DFT results

CsCuC2 (space group P42/mmc) was studied in DFT (PBEsol), where its volume equals 27.2 Å³/atom.

Within DFT (PBEsol), BiSbO3 (space group Pna21) is found to have a theoretical band gap of 2.22 eV.

Within DFT (PBEsol), tetragonal PdNiAgSn (space group I-4m2) (in the PdNiCuSn lattice) is found to have a mean distance to the nearest neighbour of 2.681 Å and a mean distance from the Ag site to its 12 nearest neighbours of 2.705 Å.

Pb3CdSnS5 (space group R3m) was studied in LC-ωPBE, where its theoretical smallest direct gap equals 4.551 eV.

tetragonal Y₂ZnIn (space group P4/mmm) (under uniaxial strain of +1.2% in the [001] direction) was studied in MS0, where its density of states within about 0.2 eV of the Fermi level equals 0.673 states/eV per atom, its mean Fermi velocity equals 3.654 10⁵ m/s, its energy relative to the unstrained cell equals 0.570 meV/atom and its uniaxial stress, positive in tension equals 0.754 GPa.

Ga4GeSb2Te (space group I-42m) was studied in PET-MAD-S 1.6 (machine-learned potential), where its volume equals 27.7 Å³/atom.

Within MACE-MPA-0 (machine-learned potential), orthorhombic Ba₃CaIr₂Ag₂N₂ (space group Fmmm) is found to have a transverse speed of sound in a polycrystal of 1.772 km/s and an elastic Debye temperature of 200.8 K.

Within DFT (r2SCAN), FrRuCl2F4 (space group P-1) (remark: not the ground state) is found to have a bulk modulus of 12 GPa.